First-principles data

Task: estimate the LAK on r²SCAN geometries result for a Ga atom (with a share of the trapped electrons; neighbours O at 1.84, 1.93 and 1.95 Å; nearest metal Zn at 2.40 Å; 3.74 Å from the defect) at an O vacancy holding one H (charge -1; as H on metal; the missing O was bonded to 1 Ga and 3 Zn; nearest metals Ga at 1.7 Å, Zn at 1.8 Å, Zn at 2.1 Å, Ga at 3.7 Å and In at 3.7 Å) in amorphous InGaZnO4 of low density (4.75 g/cm³) (remark: such values missed their lab check; a learned potential made the glass; it may ionize in a larger cell; metals trap two of the electrons, and in HSE06 such forms are almost never as stable as charge +1).
Answer: quadrupole coupling C_Q of ⁷¹Ga 29.6 MHz and field-gradient asymmetry η 0.75